First-principles data

- α-Al$_2$O$_3$ (R$\bar{3}$c, No. 167), interstitial aluminum, charge +2, spin 1/2, about C3 symmetry, nucleus: Al with 6 O at 1.91 to 1.99 Å and 1 Al at 2.25 Å, part of the defect, 2.25 Å from the atom with the most spin: DD-PBE0 on HSE06 geometries (remark: this charge is never the stable one) quadrupole coupling eQVzz/h of ²⁷Al -13.0 MHz, net spin on the atom (in its Voronoi cell) 0.201 electrons
- wurtzite AlN (P63mc), vacancy of Al next to a vacancy of N, charge +3, spin 3/2, about Cs symmetry, nucleus: Al with 4 N at 1.89 to 1.90 Å, 2.84 Å from the atom with the most spin: HSE06 hybrid DFT (remark: a state with opposed spins is lower; the ground state is unsure) quadrupole coupling eQVzz/h of ²⁷Al 1.00 MHz, field-gradient asymmetry η 0.78, net spin on the atom (in its Voronoi cell) -0.003 electrons, net s spin on the atom (in its PAW sphere) 0.001 electrons, net p spin on the atom (in its PAW sphere) -0.002 electrons, net d spin on the atom (in its PAW sphere) -0.001 electrons